Simulation summary

Crystal  Symmetry  Theory  Remark  top zone-centre optical mode [1/cm]
tetragonal InBiPbTe₄  I-4m2, #119  GFN1-xTB (tight binding)  without LO-TO splitting  164